Calculated properties

Q: What does MACE-MPA-0 (machine-learned potential) give for Hf4AlC2Se [P-6m2, hexagonal]?
A: The elastic constant C44 is 107.3 GPa, the Poisson's ratio (Hill average) is 0.239, the longitudinal speed of sound in a polycrystal is 5.167 km/s, the transverse speed of sound in a polycrystal is 3.025 km/s and the elastic Debye temperature is 392.9 K.

Q: What does MACE-MPA-0 (machine-learned potential) give for AgIn2PSe2 [I-4m2, tetragonal]?
A: The elastic constant C44 is 18.19 GPa, the Poisson's ratio (Hill average) is 0.360, the longitudinal speed of sound in a polycrystal is 3.559 km/s, the transverse speed of sound in a polycrystal is 1.665 km/s and the elastic Debye temperature is 183.3 K.

Task: estimate the PET-OMAD-S (machine-learned potential) result for potassium hafnium hydride (K2HfH6) [P-62m, hexagonal].
Answer: elastic constant C44 21.46 GPa, Poisson's ratio (Hill average) 0.198, longitudinal speed of sound in a polycrystal 4.223 km/s, transverse speed of sound in a polycrystal 2.592 km/s and elastic Debye temperature 370.0 K

Task: estimate the PBEsol result for K3H2F [P-3m1, trigonal].
Answer: elastic constant C44 14.56 GPa, Poisson's ratio (Hill average) 0.224, longitudinal speed of sound in a polycrystal 4.469 km/s, transverse speed of sound in a polycrystal 2.665 km/s and elastic Debye temperature 320.2 K